Simulation summary

crystal, case, theory, remark, result
"Si0.5Ge0.5(100)-(2×1), with one H on each dimer atom", "surface Ge atom (bonded to 3 Si, and to Mo of the adsorbate; level with the adsorbate-free surface's top heavy atom) beside reacted MoO2Cl2 (split into Cl2HMoO (with H from the slab, on Ge) and O (on Si)), coverage 0.82 per nm²", PBEsol ΔSCF on r2SCAN+rVV10 geometries, "its lab check passed, but had no case like this; one random arrangement of the alloy; a 3p hole stands in for the 3d one; other products may be lower", "Ge 3d5/2 BE (vs. E_vac of the adsorbate-free surface, one-point calibration to experiment) 33.80 eV; binding energy offset of the germanium 3d5/2 photoemission peak from the substrate's own peak 0.12 eV"
Ge(100)-(2×1) with one SH and one H coadsorbed on each dimer in a non-alternating arrangement along the row, -, r2SCAN ΔSCF on r2SCAN+rVV10 geometries, "its lab check passed, but had no case like this; a 3p hole stands in for the 3d one", "Ge 3d5/2 core ionization energy at an interior site around 6 Å deep (from the vacuum level, calibrated to one experimental peak) 34.16 eV"